Calculated properties

r²SCAN + SOC gives conduction-band electrons in CdH10C8O12 in P-1 a thermopower at 900 K for a doping level of 1e+18 cm⁻³ of -745 μV K⁻¹, a thermopower at 900 K for a doping level of 1e+19 cm⁻³ of -547 μV K⁻¹, a thermopower at 900 K for a doping level of 1e+20 cm⁻³ of -347 μV K⁻¹ and a thermopower at 900 K for a doping level of 1e+21 cm⁻³ of -139 μV K⁻¹.

r²SCAN + SOC predicts that hole transport in CdAg2GeS4 in I-42m (remark: The undoped crystal's own electrons and holes change the coefficient by 10 μV/K or more up to 10¹⁸ per cm³ at 900 K, and the second set's often at heavier doping and lower temperature too. Those values hang on the gap, and on giving electrons and holes the same relaxation time. r2SCAN usually makes a gap too narrow. HSE06 gives these bands a gap of 1.63 eV) has a thermopower at 900 K for a doping level of 1e+18 cm⁻³ of 458 μV K⁻¹, a thermopower at 900 K for a doping level of 1e+19 cm⁻³ of 574 μV K⁻¹, a thermopower at 900 K for a doping level of 1e+20 cm⁻³ of 381 μV K⁻¹ and a thermopower at 900 K for a doping level of 1e+21 cm⁻³ of 192 μV K⁻¹.